First-principles data

trigonal AlB5N6 (#156) was studied in HSE06, where its calculated widest gap near the Fermi level equals 4.671 eV and its calculated gap between filled and empty levels equals 4.671 eV.